Computed values

Formula & System & Functional & Energy of the highest occupied molecular orbital [eV] & LUMO energy (may be a diffuse state) [eV] & ΔG$_{solv}$ (implicit solvent) [kJ mol⁻¹] & Total dipole moment (COM origin) [D] \\
\hline
[Mg(C$_3$H$_3$O$_4$)(H$_2$O)$_4$]+ in water & octahedral, singlet, ligand bound by 2 carboxyl O, protonated at carboxyl O; ligand, in any protonation state: malonate & ωB97M-V/SMD//B3LYP-D4 with no outer waters & -10.229 & 0.433 & -413.1 & 20.49 \\
[Cd(C$_4$H$_5$O$_6$)(H$_2$O)$_6$]+ in water & capped trigonal prismatic, singlet, ligand bound by 1 carboxyl O, protonated at alcohol O ×2 and carboxyl O; ligand, in any protonation state: L-tartrate & ωB97M-V/SMD//B3LYP-D4 with no outer waters & -10.214 & 0.392 & -372.0 & 14.78 \\
[VO(H$_2$PO$_4$)(H$_2$O)$_4$]+ in water & distorted octahedral, doublet, ligand bound by 1 phosphoryl O, protonated at phosphoryl O ×2; ligand, in any protonation state: phosphate & ωB97M-V/SMD//B3LYP-D4 with no outer waters & -10.286 & 0.143 & -464.2 & 19.84 \\